Computed values

Hf3Ru3As2P [P3], Sb substituting for As (next to 3 Hf and 6 Ru), 1 in 6; PBEsol; density of electronic states g(E) within roughly 0.4 eV on either side of the Fermi level: 0.479 states/eV per atom
NbWTe4 [P-6m2], neutral W-on-Te antisite (next to 3 W), 24-atom cell; r2SCAN+rVV10; density of electronic states g(E) within roughly 0.4 eV on either side of the Fermi level: 0.548 states/eV per atom